Computed values

At the PBEsol ΔSCF on r2SCAN+rVV10 geometries level, chlorinated monoclinic HfO2(-111), with 2.3 terminal Cl and 6.9 bridging Cl per nm² (remark: its lab check passed, but had no case like this; its calibration, in a metal, may not carry over) shows a core-level Hf 4f7/2 binding energy (interior line, about 6 Å deep, from the vacuum level, calibrated to one measured line) of 22.65 eV. At the rev-vdW-DF2//r2SCAN+rVV10 level, HfCl4 adsorbed on a full inhibitor layer of 3-hexyne (bound by hexyne → C6H9* + ½ H2; 2.8 per nm²) on TiN(100) (clean surface) (1.78 nm² of surface per supercell) (remark: not checked against measurements; its electronic state is in doubt) shows a molecular adsorption energy (negative if bound) of -0.35 eV.